Simulation summary

formula & symmetry & system & functional & remark & E$_{vac}$ − E$_{F}$ [eV] \\
\hline
Hf$_{4}$AuSnN$_{2}$(11-20) & P-6m2 & 6.5 Å film & hybrid DFT (HSE06) & - & 3.68 \\
Sn$_{5}$HgSe$_{6}$(010) & C2/m & 18.8 Å film & HSEsol & doubtful: this k-mesh is coarse for a metal & 4.55 \\
Sr5Mg & R32 & (10-10) surface, 6.0 Å film & vdW-DF-C09 & - & 1.12 \\
AuCu3-type YPd$_{3}$(111) & - & 4.7 Å film & MS1 & - & 3.92 \\
Ti$_{3}$CuGa$_{3}$(001) & C2/m & 13.4 Å film & DFT (PBEsol) & - & 4.26 \\
TaNb$_{2}$Al(110) & P4/mmm & 4.8 Å film & rev-vdW-DF2 & - & 4.95 \\
CrMn2Si & P4/mmm & (110) surface, 7.9 Å film & TASK & doubtful & 4.09 \\
ScAuCuGa(110) & F-43m & 4.5 Å film & r2SCAN+SOC & - & 3.99 \\